First-principles data

Formula & Case & Theory & Remark & Result \\
\hline
gaseous ReBr & name: rhenium monobromide & binary-encounter-Bethe (BEB) theory on G0W0 levels//ωB97X-D3(BJ) & not checked against measurements; a ground state's spin is unsure & maximum total electron ionization cross section σ$_{max}$ 10.8 Å²; incident electron energy at maximum ionization cross section 60 eV \\
gaseous CCl2I & name: dichloroiodomethyl radical & binary-encounter-Bethe (BEB) theory on Hartree-Fock orbitals with an ωB97M-V threshold & this method missed its lab check & maximum total electron ionization cross section σ$_{max}$ 12.7 Å² \\
gaseous SnCl2(NMe3) & name: dichloro(trimethylamine)tin & binary-encounter-Bethe (BEB) theory on G0W0 levels//ωB97X-D3(BJ) & this method missed its lab check & maximum total electron ionization cross section σ$_{max}$ 22.8 Å² \\
gaseous Cu(acac) & name: (acetylacetonato)copper & binary-encounter-Bethe (BEB) theory on G0W0 levels//ωB97X-D3(BJ) & not checked against measurements & maximum total electron ionization cross section σ$_{max}$ 19.8 Å²; incident electron energy at maximum ionization cross section 88 eV \\